Simulation summary

1. Na₃LiH₄Te₄ (P1): r²SCAN (remark: doubtful) εs 5.2